{"formula": "YbCdTiSbO7", "sg": "Imma", "xc": "DFT-r2SCAN", "energy above hull (E_hull) [meV per atom]": 0.0, "atomization energy per atom [eV/atom]": 5.26, "volumetric mass density [g/cm³]": 7.15, "formation energy with SOC [eV/atom]": -2.515}
{"formula": "PbFeCl5", "sg": "C2/c", "xc": "r2SCAN+U+rVV10", "volume [A^3/atom]": 32}
{"formula": "W2MoTe2S4", "sg": "P-6m2", "xc": "r2SCAN+rVV10", "avg. Bader charge (W) [e]": 1.49, "avg. Bader charge (Mo) [e]": 0.58, "avg. Bader charge (Te) [e]": -0.27, "avg. Bader charge (S) [e]": -0.76}
{"formula": "Pt2Ag2Au3", "sg": "C2/m", "xc": "DFT-r2SCAN", "electric field gradient V_zz at Ag [×10²¹ V/m²]": -3.15, "(V_xx − V_yy)/V_zz at the Ag site": 0.72}